DFT results

We ran r2SCAN on r2SCAN+rVV10 geometries on an O atom (bonded to C, and to 2 Mo of the surface) of intact adsorbed hexafluoroacetylacetone (enol) on bare Mo(110) (coverage 0.89 per nm²) and found that its ground-state partial charge on O from Bader analysis is -1.15 e, its Bader charge on core-ionised O, counting the hole's positive charge is -0.74 e and its increase in the adsorbate's Bader electron population with the core hole (an overestimate of the charge transfer) is 0.67.
We ran r²SCAN on the vacancy–F complex (V(O)–F(O)) in ZnO (net charge +1 e) and found that its Bader effective charge of an individual O atom at a distance of 4.0 Å from the defect center is -1.27 e, its q_Bader(O) averaged over 2 atoms 4.2 Å from the defect center is -1.27 e and its Bader effective charge of an individual O atom at a distance of 4.6 Å from the defect center is -1.26 e.
When interstitial N in monoclinic HfO2 (P21/c) (charge -1, on the O site with 3 Hf at 2.04 to 2.14 Å) is calculated with r²SCAN, the Bader effective charge of an individual O atom at a distance of 1.5 Å from the defect center is -0.92 e, the q_Bader(Hf) averaged over 3 atoms 2.1 Å from the defect center is 2.60 e, the Bader effective charge of an individual O atom at a distance of 2.5 Å from the defect center is -1.28 e, the average Bader charge of 2 O atoms 2.7 Å from the defect center (lower-valued of 2 types at that distance) is -1.35 e, the O Bader charge averaged over 2 atoms of the type with the higher signed value among 2 types 2.7 Å from the defect center is -1.29 e and the Bader effective charge of an individual O atom at a distance of 2.9 Å from the defect center is -1.36 e.
When an O atom (in C13H17HfO4; bonded to C and O; one of 2 alike) of the adsorbed product of the step O-Hf(MeCp)2(OMe)* + O3 → O-Hf(MeCp)(OMe)(MeCpO3)* (earlier: Hf(MeCp)2Me(OMe) binds at O-H and loses Me as CH4) on hydroxylated α-cristobalite SiO2(101) (single silanols, 4.9 OH/nm²) (surface concentration Γ = 0.61 nm⁻²) is calculated with r2SCAN on r2SCAN+rVV10 geometries (remark: the product may have lower forms; less sure, as electrons probably drifted into a level that the hole pulls down), the Bader charge on core-ionised O, counting the hole's positive charge is -0.31 e and the increase in the adsorbate's Bader electron population with the core hole (an overestimate of the charge transfer) is 0.07.
We ran r2SCAN on r2SCAN+rVV10 geometries on an O atom (bonded to C; one of 2 alike) of gaseous dicarbonyl(cyclopentadienyl)cobalt (CoCp(CO)2) (isolated-molecule calculation) and found that its ground-state partial charge on O from Bader analysis is -1.15 e and its Bader charge on core-ionised O, counting the hole's positive charge is -0.68 e.
We ran r2SCAN on r2SCAN+rVV10 geometries on an O atom (in C5MoO5; bonded to C; one of 5 alike) of reacted Mo(CO)6 (split into C5MoO5 (on Al and Ni) and CO (on Ni)) on bare, unpassivated (110) NiAl (surface concentration Γ = 1.08 nm⁻²) (remark: other products may be lower) and found that its ground-state partial charge on O from Bader analysis is -1.14 e, its Bader charge on core-ionised O, counting the hole's positive charge is -0.73 e, its increase in the adsorbate's Bader electron population with the core hole (an overestimate of the charge transfer) is 0.83 and its range of initial-state O 1s core-level shifts among like atoms (max − min) is 0.17 eV.
When a surface O atom (bonded to Ga, and to Zr of the adsorbate; 0.3 Å above the adsorbate-free surface's top heavy atom) beside reacted ZrCp(NMe2)3 (split into C9H17N2Zr (on O and Zn) and C2H6N (on Ga)) on bare non-crystalline InGaZnO4 (surface concentration Γ = 0.86 nm⁻²) is calculated with r2SCAN on r2SCAN+rVV10 geometries (remark: one small patch, and a learned potential made the glass; other products may be lower), the ground-state partial charge on O from Bader analysis is -1.24 e and the Bader charge on core-ionised O, counting the hole's positive charge is -0.76 e.
We ran r²SCAN on the H–Si complex (H(i)–Si(Hf)) in HfZrO4 (No. 7) (polar orthorhombic phase, Hf and Zr in alternate (001) planes, charge +1, atom: O with 1 Hf at 2.01 Å and 2 Zr at 2.03 to 2.13 Å, 1.9 Å from the defect) and found that its ground-state q_Bader(O) is -1.28 e and its change in O Bader charge relative to the perfect crystal is 0.06 e.